Calculated properties

Compound & Space group & Method & Theoretical bandgap [eV] \\
\hline
B$_{3}$P$_{2}$N & P3m1 & hybrid DFT (HSE06) & 1.27 \\